DFT results

- HCOOH* → CHOH* + O* on Ru(10-15) at a p-cymene precoverage of 0.6 nm⁻², 1.69 nm² cell, cymene: p-cymene: r2SCAN+rVV10//rev-vdW-DF2 (remark: the same calculation in rev-vdW-DF2 missed its lab check on clean surfaces' barriers; the barrier may be far too high, as the path may not begin at the reactant's lowest pose; the search may have missed a lower arrangement of the layer) reverse activation barrier from the separately adsorbed products 1.52 eV
- reaction WBr* → W* + Br* on Si-terminated tetragonal WSi2(112) precovered with 14.5 Si per nm², 1.24 nm² cell: rev-vdW-DF2 (remark: this method missed its lab check on clean surfaces' barriers; an adsorbed state may be short-lived; the barrier may be too high, as the path starts above the reactants' lowest state; the search may have missed a lower arrangement of the layer) reverse activation barrier from the separately adsorbed products 0.82 eV
- the reaction HCOOH* → COOH* + H* on Mo(321) precovered with 10.8 F per nm², 1.11 nm² cell: r2SCAN+rVV10//rev-vdW-DF2 (remark: the same calculation in rev-vdW-DF2 missed its lab check on clean surfaces' barriers; the layer rearranges into a higher form than its reference, and a lower one may exist) reverse activation barrier from the separately adsorbed products 0.68 eV